Calculated properties

Within r2SCAN+SOC, B20 PtGa (remark: The undoped crystal's own electrons and holes change the coefficient by 10 μV/K or more up to 10²¹ per cm³ at 300 K, up to 10²¹ at 600 K and up to 10²¹ at 900 K, and the second set's often at heavier doping and lower temperature too. Those values hang on the overlap, and on giving electrons and holes the same relaxation time. HSE06 gives these bands no gap) is found to have a undoped carriers of each sign (300 K) of 1.2e+21 per cm³, a undoped carriers of each sign (600 K) of 1.3e+21 per cm³ and a undoped carriers of each sign (900 K) of 1.4e+21 per cm³. Within HSE06+SOC, AgF (silver fluoride) [Pm3̄m] is found to have a undoped carriers of each sign (900 K) of 1.2e+17 per cm³. Within HSE06+SOC, rock salt yttrium arsenide [Fm3̄m] is found to have a undoped carriers of each sign (300 K) of 2e+20 per cm³, a undoped carriers of each sign (600 K) of 2.1e+20 per cm³ and a undoped carriers of each sign (900 K) of 2.4e+20 per cm³. Within r2SCAN+SOC, Cu₂O (cuprous oxide) [Cmcm] (remark: The undoped crystal's own electrons and holes change the coefficient by 10 μV/K or more up to 10¹⁸ per cm³ at 600 K and up to 10¹⁹ at 900 K, and the second set's often at heavier doping and lower temperature too. Those values, of which some even have their sign reversed, hang on the gap, and on giving electrons and holes the same relaxation time. r2SCAN usually makes a gap too narrow. HSE06 gives these bands a gap of 1.89 eV) is found to have a undoped carriers of each sign (600 K) of 3e+17 per cm³ and a undoped carriers of each sign (900 K) of 5.6e+18 per cm³. BaYAgTe₃ [Cmcm] was studied in r2SCAN+SOC (remark: The undoped crystal's own electrons and holes change the coefficient by 10 μV/K or more up to 10¹⁸ per cm³ at 900 K, and the second set's often at heavier doping and lower temperature too. Those values hang on the gap, and on giving electrons and holes the same relaxation time. r2SCAN usually makes a gap too narrow. HSE06 gives these bands a gap of 1.09 eV), where its undoped carriers of each sign (600 K) equals 1.1e+16 per cm³ and its undoped carriers of each sign (900 K) equals 3.2e+17 per cm³. Ag₂MgGeSe₄ [I4̄] was studied in r2SCAN+SOC (remark: The undoped crystal's own electrons and holes change the coefficient by 10 μV/K or more up to 10¹⁸ per cm³ at 900 K, and the second set's often at heavier doping and lower temperature too. Those values hang on the gap, and on giving electrons and holes the same relaxation time. r2SCAN usually makes a gap too narrow. HSE06 gives these bands a gap of 1.54 eV), where its undoped carriers of each sign (600 K) equals 2e+15 per cm³ and its undoped carriers of each sign (900 K) equals 1.1e+17 per cm³. Within HSE06+SOC, Sb₂Te₅ [C2/m] is found to have a undoped carriers of each sign (300 K) of 7.5e+14 per cm³, a undoped carriers of each sign (600 K) of 2.6e+17 per cm³ and a undoped carriers of each sign (900 K) of 2.6e+18 per cm³. Ag₃CuIn₄Te₈ [P4̄] was studied in r2SCAN+SOC (remark: The undoped crystal's own electrons and holes change the coefficient by 10 μV/K or more up to 10¹⁸ per cm³ at 600 K and up to 10¹⁹ at 900 K, and the second set's often at heavier doping and lower temperature too. Those values, of which some even have their sign reversed, hang on the gap, and on giving electrons and holes the same relaxation time. r2SCAN usually makes a gap too narrow. HSE06 gives these bands a gap of 0.77 eV), where its undoped carriers of each sign (300 K) equals 2.5e+15 per cm³, its undoped carriers of each sign (600 K) equals 2.4e+17 per cm³ and its undoped carriers of each sign (900 K) equals 1.6e+18 per cm³. Within r2SCAN+SOC, Sc₂Pt₃Si₂ [Pbam] (remark: The undoped crystal's own electrons and holes change the coefficient by 10 μV/K or more up to 10²¹ per cm³ at 300 K, up to 10²¹ at 600 K and up to 10²¹ at 900 K, and the second set's often at heavier doping and lower temperature too. Those values hang on the overlap, and on giving electrons and holes the same relaxation time. HSE06 gives these bands no gap) is found to have a undoped carriers of each sign (300 K) of 8.6e+20 per cm³, a undoped carriers of each sign (600 K) of 9.3e+20 per cm³ and a undoped carriers of each sign (900 K) of 1e+21 per cm³. Ba₃In₂P₄ [C2/c] was studied in r2SCAN+SOC, where its undoped carriers of each sign (900 K) equals 1.6e+16 per cm³. TlSe-type thallium indium ditelluride was studied in HSE06+SOC, where its undoped carriers of each sign (600 K) equals 1.3e+16 per cm³ and its undoped carriers of each sign (900 K) equals 3.8e+17 per cm³. Within r2SCAN+SOC, CoSb3 [Im-3] (remark: The undoped crystal's own electrons and holes change the coefficient by 10 μV/K or more up to 10¹⁸ per cm³ at 600 K and up to 10¹⁹ at 900 K, and the second set's often at heavier doping and lower temperature too. Those values hang on the gap, and on giving electrons and holes the same relaxation time. HSE06 gives these bands a gap of 0.65 eV) is found to have a undoped carriers of each sign (300 K) of 2.1e+15 per cm³, a undoped carriers of each sign (600 K) of 6.1e+17 per cm³ and a undoped carriers of each sign (900 K) of 7.1e+18 per cm³. Within HSE06+SOC, rhombohedral perovskite cesium germanium bromide is found to have a undoped carriers of each sign (900 K) of 1.3e+15 per cm³. Ga₂GeSe [I4̄2d] was studied in HSE06+SOC, where its undoped carriers of each sign (900 K) equals 1.6e+16 per cm³. Ba₃Bi₂Te₂S₄ [R3̄m] was studied in HSE06+SOC, where its undoped carriers of each sign (300 K) equals 8.7e+15 per cm³, its undoped carriers of each sign (600 K) equals 5.7e+17 per cm³ and its undoped carriers of each sign (900 K) equals 3.1e+18 per cm³. SrMgGe [Pnma] was studied in HSE06+SOC, where its undoped carriers of each sign (300 K) equals 1e+16 per cm³, its undoped carriers of each sign (600 K) equals 1.2e+18 per cm³ and its undoped carriers of each sign (900 K) equals 9.1e+18 per cm³. ZnWN₂ [P6₃mc] was studied in r2SCAN+SOC (remark: The undoped crystal's own electrons and holes change the coefficient by 10 μV/K or more up to 10¹⁹ per cm³ at 300 K, up to 10²⁰ at 600 K and up to 10²⁰ at 900 K, and the second set's often at heavier doping and lower temperature too. Those values, of which some even have their sign reversed, hang on the overlap, and on giving electrons and holes the same relaxation time. r2SCAN can close a real gap. HSE06 gives these bands a gap of 0.35 eV), where its undoped carriers of each sign (300 K) equals 2.7e+19 per cm³, its undoped carriers of each sign (600 K) equals 5.5e+19 per cm³ and its undoped carriers of each sign (900 K) equals 9.6e+19 per cm³. Within r2SCAN+SOC, Au₃AsS₃ [R3c] is found to have a undoped carriers of each sign (900 K) of 4.8e+15 per cm³. Within r2SCAN+SOC, Ag₂HgGeTe₂S₂ [C2] (remark: The undoped crystal's own electrons and holes change the coefficient by 10 μV/K or more up to 10¹⁹ per cm³ at 600 K and up to 10²⁰ at 900 K, and the second set's often at heavier doping and lower temperature too. Those values, of which some even have their sign reversed, hang on the gap, and on giving electrons and holes the same relaxation time. r2SCAN usually makes a gap too narrow. HSE06 gives these bands a gap of 0.75 eV) is found to have a undoped carriers of each sign (300 K) of 6.9e+15 per cm³, a undoped carriers of each sign (600 K) of 6.4e+17 per cm³ and a undoped carriers of each sign (900 K) of 4.5e+18 per cm³. Within HSE06+SOC, SbAsSe₃ [P2₁/m] is found to have a undoped carriers of each sign (300 K) of 6.5e+14 per cm³, a undoped carriers of each sign (600 K) of 4e+17 per cm³ and a undoped carriers of each sign (900 K) of 5.4e+18 per cm³. Within r2SCAN+SOC, InSbS [C2/m] (remark: The undoped crystal's own electrons and holes change the coefficient by 10 μV/K or more up to 10¹⁸ per cm³ at 900 K, and the second set's often at heavier doping and lower temperature too. Those values hang on the gap, and on giving electrons and holes the same relaxation time. r2SCAN usually makes a gap too narrow. HSE06 gives these bands a gap of 1.34 eV) is found to have a undoped carriers of each sign (600 K) of 7.3e+14 per cm³ and a undoped carriers of each sign (900 K) of 5.4e+16 per cm³. AgInGa₄Te₈ [C2] was studied in r2SCAN+SOC (remark: The undoped crystal's own electrons and holes change the coefficient by 10 μV/K or more up to 10¹⁸ per cm³ at 600 K and up to 10¹⁹ at 900 K, and the second set's often at heavier doping and lower temperature too. Those values, of which some even have their sign reversed, hang on the gap, and on giving electrons and holes the same relaxation time. r2SCAN usually makes a gap too narrow. HSE06 gives these bands a gap of 0.75 eV), where its undoped carriers of each sign (300 K) equals 1.3e+15 per cm³, its undoped carriers of each sign (600 K) equals 3.3e+17 per cm³ and its undoped carriers of each sign (900 K) equals 3.1e+18 per cm³. BaPd₂As₂ [P4/mmm] was studied in r2SCAN+SOC (remark: The undoped crystal's own electrons and holes change the coefficient by 10 μV/K or more up to 10²¹ per cm³ at 300 K, up to 10²¹ at 600 K and up to 10²¹ at 900 K, and the second set's often at heavier doping and lower temperature too. Those values, of which some even have their sign reversed, hang on the overlap, and on giving electrons and holes the same relaxation time. r2SCAN can close a real gap), where its undoped carriers of each sign (300 K) equals 4.7e+21 per cm³, its undoped carriers of each sign (600 K) equals 4.7e+21 per cm³ and its undoped carriers of each sign (900 K) equals 4.7e+21 per cm³. YbHgSn [P63mc] was studied in r2SCAN+SOC (remark: The undoped crystal's own electrons and holes change the coefficient by 10 μV/K or more up to 10²¹ per cm³ at 300 K, up to 10²¹ at 600 K and up to 10²¹ at 900 K, and the second set's often at heavier doping and lower temperature too. Those values, of which some even have their sign reversed, hang on the overlap, and on giving electrons and holes the same relaxation time. r2SCAN can close a real gap), where its undoped carriers of each sign (300 K) equals 8.7e+20 per cm³, its undoped carriers of each sign (600 K) equals 1.4e+21 per cm³ and its undoped carriers of each sign (900 K) equals 2.1e+21 per cm³.